DFT results

bare Ru(0001) surface versus a methylated amorphous SiO2 surface used to model SiOCH, with 2.8 Si-CH3 and 1.4 OH per nm², initial uptake of bis(ethylcyclopentadienyl)ruthenium after the inhibitor pentanenitrile (100 Pa; a layer with a one-molecule gap in each cell wherever it stays), P_prec = 10 Pa
functional: transition-state theory on rev-vdW-DF2//r2SCAN+rVV10 (no better than guessing on published processes)
remark: this method missed its lab check on sticking probabilities; first steps on ideal surfaces, not a film's selectivity; one patch of a glass that a learned potential made; the limits are for a further step that takes 1 s or no time; the slab may have a lower form; this approach missed its lab check on selectivity; uptake on Ru(0001) is rough; uptake on SiOCH may be too high
lower limit of the common logarithm of the Ru(0001)-to-SiOCH uptake-rate ratio at 150 °C: 14.9
orders of magnitude by which uptake on Ru(0001) is faster than on SiOCH at 150 °C, upper limit: 17.9